crystal	symmetry	case	method	CQ(⁷⁵As) [MHz]	net unpaired spin inside the atomic Voronoi polyhedron [electrons]
zinc-blende GaAs	F-43m	interstitial W, charge +1, spin 1/2, about C3v symmetry, nucleus: As with 4 Ga at 2.46 to 2.50 Å and 1 W at 2.89 Å, 2.89 Å from the atom with the most spin, mean of 3 alike	r²SCAN on HSE06 geometries	66.5	-0.003